Task: estimate the r2SCAN+rVV10 result for Cs2MgSe2 [#72].
Answer: dE_g/dP 170 meV/GPa, computed volumetric deformation potential of the energy gap -3.71 eV, computed dE_g^dir/d ln V -4.47 eV and bulk modulus B 21.9 GPa

In the lab, LiF (Fm-3m) shows a bulk modulus of 67.1 GPa (rocksalt, 293 K).
Q: What does r²SCAN give for LiF [Fm-3m]?
A: The dE_g/dP is 124 meV/GPa, the computed volumetric deformation potential of the energy gap is -9.63 eV, the computed dE_g^dir/d ln V is -9.63 eV and the bulk modulus B is 77.5 GPa.

Task: estimate the r²SCAN result for Cu3TaTe2S2 [Cmm2].
Answer: dE_g/dP -33.2 meV/GPa, computed volumetric deformation potential of the energy gap 1.29 eV, computed dE_g^dir/d ln V 1.76 eV and bulk modulus B 38.7 GPa

Q: What does r2SCAN+U give for Rb3MnF7 [P4/mbm]?
A: The dE_g/dP is 5.0 meV/GPa, the computed volumetric deformation potential of the energy gap is -0.15 eV, the computed dE_g^dir/d ln V is -0.26 eV, the volume dependence of the magnetic moment, ∂ln m/∂ln V is 0.04 and the bulk modulus B is 30.1 GPa.

Task: estimate the r²SCAN result for CsMgAsO4 [#148].
Answer: dE_g/dP 88.7 meV/GPa, computed volumetric deformation potential of the energy gap -4.05 eV, computed dE_g^dir/d ln V -4.33 eV and bulk modulus B 45.7 GPa

Q: What does r2SCAN+rVV10 give for C16H10N2OS [P-1]?
A: The dE_g/dP is -65.0 meV/GPa, the computed volumetric deformation potential of the energy gap is 0.78 eV, the computed dE_g^dir/d ln V is 0.91 eV and the bulk modulus B is 12.0 GPa.

Task: estimate the r²SCAN result for Na2Sn2Ge2O7 [#147].
Answer: dE_g/dP -74.4 meV/GPa, computed volumetric deformation potential of the energy gap 3.79 eV, computed dE_g^dir/d ln V 1.41 eV and bulk modulus B 50.9 GPa

Q: What does r2SCAN+U give for CuNiF5 [#71]?
A: The dE_g/dP is 16.4 meV/GPa, the computed volumetric deformation potential of the energy gap is -1.81 eV, the computed dE_g^dir/d ln V is -2.11 eV, the volume dependence of the magnetic moment, ∂ln m/∂ln V is 0.14 and the bulk modulus B is 110 GPa.

Q: What does r2SCAN+rVV10 give for Sm(NO3)3·6H2O [P-1] (remark: 4f levels left out)?
A: The dE_g/dP is 4.2 meV/GPa, the computed volumetric deformation potential of the energy gap is -0.08 eV, the computed dE_g^dir/d ln V is -0.08 eV and the bulk modulus B is 19.9 GPa.

Task: estimate the r2SCAN+U result for Ba7Ca2Mn3Cr2O20 [C2/m].
Answer: dE_g/dP -1.5 meV/GPa, computed volumetric deformation potential of the energy gap 0.15 eV, computed dE_g^dir/d ln V 0.14 eV, volume dependence of the magnetic moment, ∂ln m/∂ln V 0.27 and bulk modulus B 95.2 GPa

Q: What does r2SCAN+rVV10 give for Th(C2O4)2·2H2O [C2/c]?
A: The dE_g/dP is -58.0 meV/GPa, the computed volumetric deformation potential of the energy gap is 1.83 eV, the computed dE_g^dir/d ln V is 1.96 eV and the bulk modulus B is 31.5 GPa.

Q: What does r2SCAN+rVV10 give for VSe4 [#15]?
A: The dE_g/dP is -187 meV/GPa, the computed volumetric deformation potential of the energy gap is 3.56 eV, the computed dE_g^dir/d ln V is 3.21 eV, the volume dependence of the magnetic moment, ∂ln m/∂ln V is 0.40 and the bulk modulus B is 19.0 GPa.

Q: What does r²SCAN give for ordered Cd0.8Zn0.2O [#160]?
A: The dE_g/dP is -6.5 meV/GPa, the computed volumetric deformation potential of the energy gap is 0.71 eV, the computed dE_g^dir/d ln V is 0.71 eV and the bulk modulus B is 109 GPa.

Task: estimate the r2SCAN+U result for Fe3OF5 [Cmmm].
Answer: dE_g/dP -6.9 meV/GPa, computed volumetric deformation potential of the energy gap 0.85 eV, computed dE_g^dir/d ln V 0.94 eV, volume dependence of the magnetic moment, ∂ln m/∂ln V 0.06 and bulk modulus B 122 GPa

Task: estimate the r²SCAN result for Ag3PSe4 [P-43n].
Answer: dE_g/dP 20.6 meV/GPa, computed volumetric deformation potential of the energy gap -1.06 eV, computed dE_g^dir/d ln V -1.06 eV and bulk modulus B 51.7 GPa

Q: What does r2SCAN+rVV10 give for Y2MgTe4 [#227]?
A: The dE_g/dP is -39.3 meV/GPa, the computed volumetric deformation potential of the energy gap is 1.76 eV, the computed dE_g^dir/d ln V is 1.76 eV and the bulk modulus B is 44.8 GPa.